Ga substituting for Sn in SnGe4 in I41/a (1 in 6) was studied in PBEsol, where its electronic DOS in a window of about ±0.4 eV centered on the Fermi energy equals 0.147 states/eV per atom.
Hf<sub>5</sub>S<sub>2</sub>Se<sub>6</sub>Te<sub>2</sub> in No. 156 was studied in rVV10, where its electronic DOS in a window of about ±0.4 eV centered on the Fermi energy equals 0.222 states/eV per atom.
Sc<sub>3</sub>FeGa<sub>3</sub>Sn<sub>2</sub> in No. 189 was studied in PBEsol, where its ΔE<sub>f</sub> equals -0.5 eV atom⁻¹.
Within rVV10, a two-dimensional crystal of ScSbSe<sub>2</sub>Te in No. 8 (1 ML) (remark: doubtful) is found to have a conduction band minimum below the vacuum level of 4.7 eV.